Calculated properties

amorphous In-Zn oxide (In:Zn = 1:3), O atom (bonded to 1 In and 3 Zn; 1.96 Å from the defect) at interstitial H (charge +1; as a hydroxyl; nearest metals Zn at 2.3 Å, Zn at 2.5 Å, Zn at 2.5 Å, Zn at 2.5 Å and In at 2.6 Å) / LAK on r2SCAN geometries (remark: such values missed their lab check; a learned potential made the glass) / ¹⁷O quadrupolar coupling constant C_Q 0.99 MHz
TaN [P-62m, no. 189], interstitial Be (Be_{i}) diffusion / DFT (r2SCAN) / beryllium Bader net charge in the minimum-energy state 1.01 e / magnetic moment of Be in the lowest-energy state 0 Bohr magnetons / relaxation volume in the lowest-energy state 8.6 Å³ / nearest beryllium-nitrogen separation in the lowest-energy state 1.60 Å
amorphous In-Ga-Zn-O (In:Ga:Zn = 1:4:1), O atom (bonded to 1 Ga and 2 Zn; 3.57 Å from the defect) at an O vacancy holding one H (charge -1; as H on metal; the missing O was bonded to 1 In, 1 Ga and 1 Zn; nearest metals Zn at 2.2 Å, Ga at 2.2 Å, In at 2.5 Å, Ga at 2.8 Å and Zn at 3.1 Å) / DFT (r2SCAN) (remark: such values missed their lab check; a learned potential made the glass; it may ionize in a larger cell; metals trap two of the electrons, and in HSE06 such forms are almost never as stable as charge +1; the sign means little, as η is near 1) / ¹⁷O quadrupolar coupling constant C_Q -3.47 MHz / quadrupole asymmetry parameter η 0.94
RhSi [P213, no. 198], B20 structure, (001)[100] shear, other stresses relaxed / RPBE / τ_true(γ = 17.5%) 10.7 GPa / τ_true(γ = 21%) -11.9 GPa
cubic Y2O3 [Ia-3], Hf on Y's site next to interstitial H, charge +1, spin 1/2, on the Y site with 6 O at a mean 2.28 Å, about C1 symmetry, nucleus: O with 4 Y at 2.27 to 2.33 Å and 1 H at 2.38 Å, 2.38 Å from the atom with the most spin / r2SCAN on HSE06 geometries (remark: this charge is never the stable one; in a test radical the isotropic part was over 25% off the all-electron value) / a_iso(¹⁷O) -26.9 MHz / axial component of the ¹⁷O hyperfine tensor, (A∥ − A_iso)/2 -16.4 MHz
ZB InP, S substituting for P paired with a missing P atom, +1 charge state, S = 1/2, symmetry close to C1 / hybrid DFT (HSE06) (remark: this charge is never the stable one) / sum of In atomic spin populations 0.67 electrons / sum of P atomic spin populations 0.31 electrons / sum of S atomic spin populations 0.02 electrons
w-Al0.67Sc0.33N(0001) capacitor (Mo(110) electrodes, shorted, V = 0), 8 cation planes thick, ordered alloy with zigzag chains of the rarer cation, bcc Mo strained to fit the film, abrupt single-domain model, with Ta in place of the metal of the electrode's first plane at its top interface, polarized toward the top interface / RPBE on r2SCAN+rVV10 geometries (remark: not checked against measurements) / electric field across the film thickness (negative when opposing the polarisation) 2.2 MV/cm
P at the coincidence interface of Cu(111) with two sheets of graphene, one solute atom per 0.66 nm², matched at 12:13 surface cells, rotated by 16.1°, graphene strained by -1.5% and -1.5% / RPBE+D4 (remark: not checked against measurements; an idealized interface, with no sites tried inside the graphene) / solute segregation energy to the lowest-energy site from a substitutional site in bulk Cu (negative if bound) -0.88 eV
α-cristobalite SiO2(101) with 4.9 single silanols per nm², reaction O-H* + O-Zr(NMe2)3* → (O)2Zr(NMe2)2* + HNMe2 (later ligand exchange; following O-H* + Zr(NMe2)4 → O-Zr(NMe2)3* + HNMe2; the grafted Zr is bonded to one O and one OH of the surface), 1.63 nm² cell / r2SCAN+rVV10 (remark: the starting surface has a lower form) / top of the slab's occupied states referenced to vacuum before the step -4.99 eV / E_LUMO of the slab vs. vacuum (before the step) -1.20 eV / change in outward dipole moment per cell from the initial surface to the transition state 0.14 e Å
4H-SiC [P63mc], Au on Si's site, 4H polytype, charge -2, spin 1/2, on the hexagonal site of Si, about Cs symmetry, nucleus: Si with 4 C at 1.84 to 1.90 Å, 3.07 Å from the atom with the most spin, mean of 2 alike / PBEsol on HSE06 geometries / integrated spin magnetization in the atom's Voronoi volume 0.023 electrons
reaction SiH2Cl2* → SiH2Cl* + Cl* on Ni-terminated δ-Ni2Si(100) (axes b < a < c) precovered with 5.7 Cl per nm², supercell area of 1.05 nm² / harmonic transition-state theory on optB88-vdW//rev-vdW-DF2 (remark: the same calculation in rev-vdW-DF2 missed its lab check on clean surfaces' barriers; the barrier may be too high, as the path starts above the reactants' lowest state) / log10 of the reverse rate constant in s⁻¹ at 300 °C, per site at unit coverages 4.0 / base-10 logarithm of the reaction probability per incident gas molecule at 300 °C, if not blocked by the layer -0.8
amorphous In-Ga-Zn-O (In:Ga:Zn = 4:1:1), O atom (of those within 4 Å) whose 1s level changes most at an O vacancy (charge +2) / r2SCAN with half a core hole (remark: such values missed their lab check; a learned potential made the glass; some sites include a lasting rearrangement of the glass) / O K-edge XANES onset energy shift with respect to the same atom in the defect-free host, 31-site average -0.28 eV / O K-edge absorption onset shift relative to the same atom without the defect, minimum over 31 sites -1.23 eV / maximum signed shift among 31 sites of the O K-edge NEXAFS onset from that of the same atom in the defect-free cell 0.36 eV / O K-edge onset shift std. dev. (1σ, 31 sites) 0.35 eV / O K-edge onset shift relative to the same atom without the defect, averaged over the 5 sites bonded to 2 In and 1 Ga -0.20 eV / O K-edge XAS onset shift versus the same atom in the defect-free cell, averaged over 4 sites with 2 In, 1 Ga and 1 Zn neighbours -0.25 eV
TiN(111) capped by a complete NH layer occupying the next N layer's sites, reaction N-H* + SiH3(NiPr2) → N-SiH3* + HNiPr2 (first ligand exchange), 0.93 nm² supercell / r2SCAN+rVV10 (remark: this method missed its lab check on barriers) / ΔE‡ (from the adsorbed state) 1.54 eV / transition-state energy relative to the separated reactants 0.99 eV / E_b,rev referenced to the adsorbed products 2.27 eV / overall barrier height, largest energy difference between any state and a later, higher one, counting desorption 1.54 eV
β-Si3N4(0001) with NH2 at 6.0 × 10¹⁴ cm⁻² and NH at 6.0 × 10¹⁴ cm⁻², reaction N-H* + Zr(MeCp)2Me(OMe) → N-Zr(MeCp)2(OMe)* + CH4 (first ligand exchange), cell area 1.50 nm² / transition-state theory on HSE06-D3(BJ)//r2SCAN+rVV10 (remark: r2SCAN+rVV10 missed its lab check on barriers) / common logarithm of the rate coefficient in s⁻¹ for reaction from the adsorbed state at T = 100 °C -7.8 / common logarithm of the rate coefficient in s⁻¹ for reaction from the adsorbed state at T = 200 °C -3.5 / common logarithm of the rate coefficient in s⁻¹ for reaction from the adsorbed state at T = 300 °C -0.7 / common logarithm of the rate coefficient in s⁻¹ for reaction from the adsorbed state at T = 400 °C 1.2
GaAlSb2 [P-4m2, no. 115], Cr substituting for Al, ordered alloy / hybrid DFT (HSE06) / d_NN(Cr–Sb) at q = +1 2.67 Å / Cr displacement from the ideal lattice site, charge state +1 0.09 Å / d_NN(Cr–Sb) at q = 0 2.66 Å / Cr displacement from the ideal lattice site, charge state 0 0.09 Å / d_NN(Cr–Sb) at q = -1 2.67 Å / Cr displacement from the ideal lattice site, charge state -1 0.03 Å
Si(OH)3-OH + HF + H3PO4 in water, Si-O bond cleavage, associative mechanism, 3 additional explicit waters, preformed etchant complex at 1 mol/L / ωB97M-V/SMD//B3LYP-D4 (remark: this method missed its lab check) / G_rel of intermediate 2 (adduct, 25 °C, reference: reactants at infinite separation) 15.5 kJ/mol / G(INT3, adduct) − G(separated reactants) at 25 °C 20.3 kJ/mol
Al3Sc [Pm-3m, no. 221], vacancy-assisted Sb migration, substituting for Al, as a complex with a vacant Al site / DFT (r2SCAN) / antimony Bader net charge in the minimum-energy state -1.51 e / magnetic moment of Sb in the lowest-energy state 0 Bohr magnetons / relaxation volume in the lowest-energy state 5.8 Å³ / nearest antimony-scandium separation in the lowest-energy state 2.86 Å / nearest antimony-aluminum separation in the lowest-energy state 2.92 Å
(001)-oriented polar orthorhombic Hf0.5Zr0.5O2 (space group Pca2_1) between short-circuited oxygen-terminated RuO2(100) electrodes, 10 cation planes thick, ordered alloy, rutile RuO2 strained to fit the film, abrupt single-domain model, polarization counted from cubic fluorite / r2SCAN+rVV10 (remark: this method missed its lab check; sensitive to spin; includes any change in the interface's bonding) / Δφ_Bn on switching P from pointing toward the electrode to pointing away from it 1.63 eV / effective screening length 0.189 Å
SiF3* on Si-terminated Mo3Si(110) precovered with 14.8 Si*/nm², supercell area of 1.35 nm² / optB88-vdW//rev-vdW-DF2 (remark: the same calculation in rev-vdW-DF2 missed its lab check on clean surfaces; the surface itself rearranges; the layer has a lower arrangement that the search missed) / reaction energy to form it from the gases HF, SiH4 and H2 -4.98 eV / ΔΔE_ads vs. clean surface (positive = weaker binding) -0.18 eV
bare, unpassivated NiSi(010) (space group No. 62, Pnma setting, b shortest), C atom (bonded to 3 H and C; one of 2 alike) of intact adsorbed SiH3(NEt2), surface coverage 0.89 nm⁻² / PBEsol ΔSCF on r2SCAN+rVV10 geometries (remark: not checked against measurements; the thin slab distorts; the surface is metastable, as it has a lower form) / core-level C 1s binding-energy shift (relative to C bonded to 3 H and C in gaseous SiH3(NEt2), after adding the adsorbate-free surface's work function) -0.71 eV
non-crystalline In-Zn oxide of metal composition In:Zn = 5:1, In atom (bonded to 5 O; to 4 O without the defect; 3.12 Å from the defect) at interstitial H (charge -1; as H on metal; nearest metals Zn at 1.7 Å, In at 2.2 Å, In at 2.4 Å, Zn at 3.1 Å and In at 3.1 Å) / DFT (r2SCAN) (remark: not checked against measurements; a learned potential made the glass; usually not the lowest form at this charge; includes a lasting rearrangement of the glass; without the cell's charged background, about 0.2 eV higher per unit of positive charge; with the core hole its sign may differ) / initial-state contribution to the In 1s binding energy shift from the average over In atoms in the defect-free film -0.14 eV / initial-state contribution to the In 1s binding energy shift, referenced to the same atom with no defect present -0.04 eV
hydroxylated m-ZrO2(-111) slab with 4.5 bridge-bonded OH per nm² of surface, surface O atom (bonded to 3 Zr, and to Si of the adsorbate; 1.1 Å below the adsorbate-free surface's top heavy atom) beside intact adsorbed SiH4, surface coverage 0.75 nm⁻² / PBEsol ΔSCF on r2SCAN+rVV10 geometries (remark: its lab check passed, but had no case like this; a bond of the surface opens) / O 1s binding energy (referenced to the vacuum level of the adsorbate-free surface, calibrated to one measured line) 535.11 eV / ΔE_B(O 1s) relative to the substrate line 0.28 eV
MgZn3Se4 [P-43m], P on Zn's site, an ordered alloy, with the pure elements as reservoirs / hybrid DFT (HSE06) (remark: not checked against measurements) / formation energy ΔE_f with the Fermi level at the center of the bandgap 3.74 eV / most stable charge state with the Fermi level at midgap 1 e / formation energy E_f of the defect with charge +3 for a Fermi level at the top of the valence band 1.39 eV / formation energy E_f of the defect with charge +2 for a Fermi level at the top of the valence band 1.86 eV / formation energy E_f of the defect with charge +1 for a Fermi level at the top of the valence band 2.42 eV / formation energy E_f of the defect with charge 0 for a Fermi level at the top of the valence band 4.07 eV
Cu2O [Pn-3m], vacancy of Cu next to interstitial H, charge 0, C3v symmetry, local vibrational mode: the 3rd highest of 5, mostly of atoms other than the defect's H, in a phonon gap / DFT (r2SCAN) (remark: its lab check passed, but had no case like this; may depend on the cell's size and k-points) / Δω_harm (H→D at the defect) -6.6 cm^-1 / H/D wavenumber ratio in the harmonic approximation on deuteration of the defect 1.014
reaction Cu(hfac)(cod)* → Cu(hfac)* + cod* on Al-terminated θ-CuAl2(001) precovered with 1.6 CH3CH(CH2)CH3 per nm², 1.83 nm² cell, cod: 1,5-cyclooctadiene, hfac: hexafluoroacetylacetonate / harmonic transition-state theory on RPBE//rev-vdW-DF2 (remark: the surface itself rearranges; an adsorbed state may be short-lived; it may split as it lands; the layer has a lower arrangement that the search missed; the saddle has no imaginary mode on a rigid slab; the layer rearranges into a lower form than its reference; may be too fast, as any rise to the separated fragments isn't counted; further bonds break past the saddle) / log10 of the forward rate constant in s⁻¹ at 200 °C 6.3 / log10 of the forward rate constant in s⁻¹ at 300 °C 7.6 / log10 of the forward rate constant in s⁻¹ at 400 °C 8.4
oxygen vacancy near the a-Al2O3/β-Ga2O3(-201) interface, a-Al2O3 side, 1.4 Å from interface 1, site with 3 Al nearest neighbors / HISS (remark: one site in one model; a lower structure may be missing; the same calculation in HSE06 missed its lab check) / effective electron correlation energy, U_eff, of the defect in charge state +1 -0.58 eV
surface reaction SiH2I2* → SiHI2* + H* on CsCl-type RuSi (110), Ru/Si-terminated, carrying 14.4 Si per nm² beforehand, supercell area of 0.97 nm² / r2SCAN+rVV10//rev-vdW-DF2 (remark: the same calculation in rev-vdW-DF2 missed its lab check on clean surfaces' barriers; the surface itself rearranges; it binds differently on the clean surface; the clean surface's value is doubtful) / transition-state energy relative to that on the clean surface, both referenced to the gas phase 1.93 eV
Al2O3(1-102) (α phase, hydroxylated, terminal OH: 4.1 nm⁻², bridging OH: 4.1 nm⁻²), Cl atom (bonded to Al of the surface; accepting 2 H bonds from O) of reacted SiH2Cl2 (split into ClH2Si (on O) and Cl (on Al)), surface coverage 0.82 nm⁻² / r2SCAN ΔSCF on r2SCAN+rVV10 geometries (remark: its lab check passed, but had no case like this; other products may be lower) / Cl 2p3/2 binding energy (referenced to the vacuum level of the adsorbate-free surface, calibrated to one measured line) 203.90 eV
amorphous In-Ga-Zn-O (In:Ga:Zn = 1:3:6), O atom (bonded to 1 In, 1 Ga and 2 Zn; 2.90 Å from the defect) at two interstitial H from a split H2 (charge 0; as one H on metal and a hydroxyl; the metals nearest to either H are Zn at 1.7 Å, Zn at 1.8 Å, Ga at 2.3 Å, Zn at 2.5 Å and In at 2.7 Å) / HSE06 on r2SCAN geometries (remark: such values missed their lab check; a learned potential made the glass) / ¹⁷O quadrupolar coupling constant C_Q -2.61 MHz
added argon atom in amorphous TiN, in one cell, at the most stable site, with nearby atoms Ti 2.68, Ti 2.71, N 2.76, N 2.77, Ti 2.82, Ti 2.89, N 2.93, N 2.94, N 3.06, N 3.07, Ti 3.23, Ti 3.36, Ti 3.37 Å away / DFT (r2SCAN) (remark: a most stable site has a host atom moved to another place, and a lower one may have been missed; a learned potential made the glass) / lowest of the three Ar vibrational frequencies with host atoms fixed 152 cm^-1 / Ar vibrational frequency (host atoms fixed, middle of three modes) 193 cm^-1 / frequency of the highest of three localized Ar vibrations with the host held fixed 222 cm^-1
WSi2 [I4/mmm, no. 139], C11b structure, uniaxial tension along [111], all other stress components relaxed / RPBE (remark: not checked against measurements; in r2SCAN an instability sets in before the peak) / nominal tensile strain at the stress maximum 17.5 %
gas-phase ligand exchange MoH2(EtCp)2 + SiH3N(CH3)2 → MoH(N(CH3)2)(EtCp)2 + SiH4 / PBE0-D3(BJ)//ωB97X-D3(BJ) (remark: not checked against measurements) / molar reaction enthalpy Δ_rH at T = 298 K 79.4 kJ/mol